Computed values

[TPSS] ordered CsCl₀.₅Br₀.₅ (R3̄m) (remark: doubtful): directional harmonic mean hole mass ⟨1/mh*⟩⁻¹ = 2.646 m0
[MACE-MPA-0 (machine-learned potential)] rock-salt hafnium nitride, +2.25% isotropic strain within the (001) plane: lowest q = 0 optical phonon frequency ν_opt (minus sign if imaginary) = 360.4 cm-1
[SevenNet-l3i5 (machine-learned potential)] Ti₃Mn₃Sn₂ (P6̄m2): mean atomic volume = 16.1 Å³ per atom
[TPSS] Ru₃Co₂NiAl₆ (Cmmm): density of electronic states g(E) within roughly 0.4 eV on either side of the Fermi level = 0.550 states/eV per atom